When Cu₅Au (Amm2) is calculated with r²SCAN, the optical absorption per unit volume of a small spherical particle in water between 400 and 700 nm is 23 μm²/μm³ and the optical absorption per unit volume of a small spherical particle in water between 700 and 1350 nm is 3.4 μm²/μm³.

When Hg₃O₂F₂ (P2₁/c) is calculated with r²SCAN, the ⟨V_Bader⟩(Hg) is 20.1 Å3, the ⟨V_Bader⟩(O) is 12.1 Å3 and the ⟨V_Bader⟩(F) is 14.5 Å3.

We ran r2SCAN+rVV10 on Ti₅S₈ (Pm) and found that its resistivity × MFP, worst axis is 616 ×10⁻¹⁶ Ω m².

We ran r2SCAN+rVV10 on La4GeTe3 (Cmmm) and found that its Re(ε) at 633 nm is 4.4 and its imaginary part of the relative permittivity at 633 nm is 6.4.

We ran r2SCAN+rVV10 on CsAcTe₄ (P4/nbm) and found that its electric field gradient Vzz at Te is 76.0 ×10²¹ V/m² and its EFG asymmetry (Te) is 0.09.

We ran r²SCAN on Zn₃GaAl (P6₃mc) and found that its electron occupation of the 3p subshell per aluminum atom is 2.6 and its band center ε_3p − EF of occupied Al states is -4.58 eV.

We ran r²SCAN on Nb₂Rh₃In₂ (R-3m) and found that its mean interband ε″ (800–2500 nm) is 33.

When SBr₃Cl (Pmn2₁) is calculated with HSE06, the theoretical energy band gap is 2.92 eV.